| crystal | symmetry | case | method | remark | result |
|---|---|---|---|---|---|
| CH3CH2CH3 surface species on C54-TiSi2(131) with Si and Ti in the outermost layer (axis lengths a < b < c) | - | - | r2SCAN+rVV10//rev-vdW-DF2 | the same calculation in rev-vdW-DF2 missed its lab check on binding energies | harmonic free energy of adsorption at 10 Pa (200 °C) 0.40 eV; harmonic free energy of adsorption at 10 Pa (300 °C) 0.63 eV; harmonic free energy of adsorption at 10 Pa (400 °C) 0.85 eV |
| AlF2 adsorbed on W(110) | - | - | RPBE//rev-vdW-DF2 | the same calculation in rev-vdW-DF2 missed its lab check | formation energy (against Al(s), HF(g) and H2(g)) -3.48 eV |
| gas-phase elimination of an atomic iodine anion from CBr3I⁻ to leave CBr3 | - | - | ωB97M-V//ωB97X-D3(BJ) | not checked against measurements | dissociation energy at 0 K 0.49 eV |
| clean (100)-oriented TiN surface | - | reaction [C4H9S]* + Ru(PhEt)(Et-chd) → [C4H9S]Ru(PhEt)* + Et-chd (Ru(PhEt)(Et-chd) = (1-ethyl-1,4-cyclohexadiene)(ethylbenzene)ruthenium) at a full inhibitor layer of butanethiol (bound by BuSH → C4H9S* + ½ H2; 5.6 per nm²), less one molecule per cell,, 1.78 nm² periodic slab, gas held at 10 Pa | transition-state theory on rev-vdW-DF2//r2SCAN+rVV10 | not checked against measurements; from a constrained structure, not a true saddle; its electronic state is in doubt; the final products' energy is unknown; the reference layer relaxed to a lower form; with estimated vibrations | log10 of the net rate per site in s⁻¹, ignoring competing reactions (150 °C) -50.3; log10 of the net rate per site in s⁻¹, ignoring competing reactions (250 °C) -41.0; log10 of the net rate per site in s⁻¹, ignoring competing reactions (350 °C) -34.6 |
| tetragonal W2N (ditungsten nitride) | I41/amd | copper dopant on a tungsten site (CuW) | optB86b-vdW on r2SCAN geometries | not checked against measurements; the host's order may not be its lowest | solution energy (against bulk Cu and bulk W) 0.47 eV |
| Al | Fm-3m | Mg on Al's site at the 1/2⟨110⟩ edge dislocation, Burgers vector 1/2⟨110⟩, line along ⟨112⟩, glide plane (111), one defect per 9.8 Å of line | PBEsol | the same calculation in r2SCAN missed its lab check | binding energy to the dislocation (positive if they attract) 0.17 eV |
| inverse perovskite Sc3InN | - | structure optimized with r2SCAN | r2SCAN + Boltzmann transport with a constant mean free path | this method missed its lab check | apparent carrier density from the size of the mean Hall coefficient at 295 K 1.58 ×10²² cm⁻³; Hall mobility at 295 K per nm of mean free path 1.99 cm²/(V s) |
| gas-phase ion-pair formation e⁻ + SiEt(NMe2) → Si(NMe2)⁺ + C2H5⁻ + e⁻ | - | - | PBE0-D3(BJ)//ωB97X-D3(BJ) | not checked against measurements | thermochemical threshold energy at 0 K 9.67 eV |
| the gas-phase dissociative electron attachment e⁻ + TaCl3Br2 → TaCl3Br + Br⁻ | - | - | PBE0-D3(BJ)//ωB97X-D3(BJ) | not checked against measurements | thermochemical threshold energy at 0 K -0.31 eV |
| MoONCl2* on the Mo/N-terminated β-Mo2N(001) surface | - | - | r2SCAN+rVV10//rev-vdW-DF2 | the same calculation in rev-vdW-DF2 missed its lab check | formation energy (against Mo(s), HCl(g), NH3(g), H2O(g) and H2(g)) -4.96 eV |
| the gas-phase reaction SiHMe(OEt)2 → SiH(OEt)2 + Me | - | - | a collision-limit estimate on CCSD(T)//PBE0-D3(BJ) | not checked against measurements | log10 of an upper bound on the high-pressure rate constant in s⁻¹ (200 °C) -24.9; log10 of an upper bound on the high-pressure rate constant in s⁻¹ (300 °C) -17.3; log10 of an upper bound on the high-pressure rate constant in s⁻¹ (400 °C) -11.9 |
| gaseous Zn(iPr) | - | name: isopropylzinc | B2GP-PLYP-D3(BJ)//ωB97X-D3(BJ) | not checked against measurements | vertical ionization energy 6.82 eV; adiabatic ionization energy 6.70 eV; vertical electron affinity 0.66 eV; adiabatic electron affinity 0.75 eV; anion vertical detachment energy 0.79 eV |
| SiO2(101) surface (α-cristobalite) bearing 4.9 OH/nm² as single silanols | - | reaction O-WCl4* + AlHMe2 → O-WHCl3* + AlMe2Cl (ligand swap with a co-reactant; following O-H* + WCl5 → O-WCl4* + HCl; the grafted W is bonded to one O and one OH of the surface), 1.63 nm² supercell | r2SCAN+rVV10 | not checked against measurements | adsorption energy before reaction (negative if bound) -1.69 eV; reaction energy (from the separated reactants to the separated products) -0.66 eV; reaction energy (from the separated reactants to the separated products, at the best site found) -0.72 eV; reaction energy (from the separated reactants to the adsorbed products, before desorption) -1.81 eV; desorption energy of the gaseous product 1.15 eV |
| gas-phase reaction BH2(NEt2) → BH + HNEt2 | - | - | PBE0-D3(BJ) | - | magnitude of the transition state's imaginary frequency 1364 cm-1; B-H distance in the transition state (breaking bond) 1.467 Å; B-N distance in the transition state (breaking bond) 1.515 Å; N-H distance in the transition state (forming bond) 1.174 Å |
| reduced-density amorphous InGaZnO4 (ρ = 4.75 g cm⁻³) | - | O atom (bonded to 1 In, 1 Ga and 1 Zn at 1.86 to 2.05 Å), defect-free, melt-quenched sample 2 | r²SCAN | such values missed their lab check; a learned potential made the glass | quadrupole coupling C_Q of ¹⁷O 4.64 MHz; field-gradient asymmetry η 0.66 |
| tetragonal Al3Hf | I4/mmm | Hf randomly substituted for Al, D0₂₂ structure, 6.2 defects per 100 lattice sites, i.e. 8% of the Al sublattice, static lattice, directionally averaged | r2SCAN + Kubo-Greenwood on PBEsol geometries | not checked against measurements; spin-orbit coupling, which is left out, would probably raise it | residual resistivity 138 μΩ cm; residual resistivity per defect concentration 22 μΩ cm per % of sites |
| clean ruthenium (0001) surface | - | reaction Ru(tmm)(CO)3 → Ru(tmm)(CO)3* (between the inhibitors; Ru(tmm)(CO)3 = tricarbonyl(trimethylenemethane)ruthenium) at a full inhibitor layer of isopropanol (bound by iPrOH → C3H7O* + ½ H2; 3.8 per nm²), surface cell area 1.57 nm² | rev-vdW-DF2//r2SCAN+rVV10 | not checked against measurements; other bonds change too | reaction energy (from the separated reactants to the adsorbed products) -1.47 eV |
| cubic Rh (elemental rhodium) | Fm-3m | Os_Rh at the (111) intrinsic stacking fault | PBEsol on r2SCAN geometries | not checked against measurements | segregation energy (on the site nearest the fault plane, negative if bound) -0.059 eV |
| elemental silicon-I | - | interstitial osmium (Os_{i}), charge 0, spin 1, about Td symmetry, nucleus: Si with 4 Si at 2.36 Å, 6.08 Å from the atom with the most spin, mean of 24 alike | r2SCAN on HSE06 geometries | the isotropic part lacks core polarization | isotropic ²⁹Si hyperfine coupling a -1.92 MHz; axial ²⁹Si hyperfine coupling b (A∥ = a + 2b) -0.37 MHz |
| gaseous CrCl2 | - | - | PBE0-D3(BJ) | - | Cr-Cl distance (centre to ligand) 2.167 Å; intrinsic atomic orbital charge on the central Cr 1.08 e; Bader charge on the central Cr 1.27 e |
| dissociation of adsorbed PO into adsorbed O and P on Ir(111) | - | - | RPBE//rev-vdW-DF2 | not checked against measurements | reaction energy (each species adsorbed separately) 0.59 eV |
| gas-phase reaction IrCp(CO)(NMe3) → IrCp(CO) + NMe3 | - | - | PBE0-D3(BJ) | not checked against measurements; a ground state's spin is unsure | bond dissociation enthalpy at 298 K 154.8 kJ/mol; reaction entropy at 298 K and 1 bar 189 J/(mol K) |
| gaseous RuCl(CO) | - | name: carbonylchlororuthenium | ωB97M-V without VV10//ωB97X-D3(BJ) | not checked against measurements; a ground state's spin is unsure | mean static electronic polarizability 10.3 Å³ |
| amorphous HfO2 with 6.7 OH groups/nm² | - | N atom (bonded to 2 C and Si) of intact adsorbed SiMe2(NMe2)2, surface coverage 0.84 nm⁻² | HSE06 ΔSCF on r2SCAN+rVV10 geometries | not checked against measurements; one small patch, and a learned potential made the glass | core-level N 1s binding-energy shift (relative to N bonded to 2 C and Si in gaseous SiMe2(NMe2)2) -0.40 eV |